Simulation summary

1. InAsS2 (space group R-3m): PBEsol theoretical band-gap energy 0.00 eV
2. SrPd4O8 (space group R-3m), +3% biaxial strain in (0001), no Poisson relaxation: AM05 theoretical band-gap energy 0.00 eV
3. Cd2Zn4S2TeSe3 (space group Cm), +2% uniaxial strain along [001]: LDA theoretical band-gap energy 0.57 eV
4. La4FeCuCo2Ge8 (space group Cm), pressure: 2.5 GPa: HSEsol+SOC theoretical band-gap energy 0.00 eV
5. In3GaBP5 (space group R3m): PBEsol theoretical band-gap energy 0.00 eV
6. HfSnO4 (space group Pmn21): HSE06@PBE theoretical band-gap energy 4.12 eV
7. NbZrVS6 (space group P3m1): LDA theoretical band-gap energy 0.00 eV
8. SrBiO3 (space group P21/c): B3LYP theoretical band-gap energy 1.85 eV
9. KPH (space group P1), uniaxial strain ∥ [100]: +3%: GW (G0W0 from r2SCAN) theoretical band-gap energy 3.80 eV
10. RbYbO2 (space group R-3m): HSE06 (remark: doubtful: two programs disagree under PBEsol; 4f levels left out) theoretical band-gap energy 5.17 eV
11. Hg2Cd2S3Te (space group Cm): HSE06 theoretical band-gap energy 0.44 eV
12. PbBi2S4 (space group R-3m): DD-RSH-CAM theoretical band-gap energy 1.31 eV
13. Rb3TaTe4 (space group I-43m), +3.6% biaxial strain in (001), no Poisson relaxation: LDA theoretical band-gap energy 1.30 eV
14. Mg4Pt2PdAu (space group R-3m): PBEsol theoretical band-gap energy 0.00 eV
15. C4H8N2O2Se (space group P-1), -1.5% uniaxial strain along [010]: DSH theoretical band-gap energy 4.94 eV
16. orthorhombic GeS (space group Pnma), +1.8% [010]/[001] shear strain: HSE06 theoretical band-gap energy 1.72 eV; vs experiment: unstrained GeS (Pnma): band gap = 1.6 eV
17. Ca2MnCl6 (space group R-3): HSE06 theoretical band-gap energy 5.43 eV
18. RhAlCu2 (space group Pmm2), -3% biaxial strain in the (001) plane, other dimensions held: HSE06 theoretical band-gap energy 0.00 eV
19. K4Cu2AsSb (space group Amm2), -3% axial strain along [100] at fixed cross-section: r2SCAN theoretical band-gap energy 1.34 eV
20. MgCu2HfTe4 (space group I-42m): WC theoretical band-gap energy 0.94 eV
21. Na2Pd3O4 (space group Immm): HSE06 theoretical band-gap energy 1.97 eV
22. Hf5C4O (space group Immm): r2SCAN theoretical band-gap energy 0.00 eV
23. Ag2Cu7 (space group Immm): HSE06 theoretical band-gap energy 0.00 eV
24. CoCu11 (space group C2/m): HSE06 theoretical band-gap energy 0.00 eV
25. Ga2SSeTe (space group Cm): r2SCAN theoretical band-gap energy 0.97 eV
26. TaWV2C4 (space group C2/m): r2SCAN theoretical band-gap energy 0.00 eV
27. WSnS2Se2 (space group R3m), pressure: 3 GPa: r2SCAN+D3(BJ) theoretical band-gap energy 0.00 eV
28. Sb4SSe5 (space group C2/m): HSE12s theoretical band-gap energy 0.00 eV
29. YNaGe2S4 (space group P2/m): r2SCAN50 theoretical band-gap energy 3.88 eV
30. MgZnMo2O8 (space group P2), +2.25% [010]/[001] shear strain: HSE06@PBE theoretical band-gap energy 4.22 eV
31. SnS2 (space group R-3m): HSE06 theoretical band-gap energy 2.18 eV; vs experiment: SnS2 (berndtite, P-3m1): band gap = 2.1 eV
32. Nb4V2Mo3 (space group P-3m1): SCAN+rVV10 theoretical band-gap energy 0.00 eV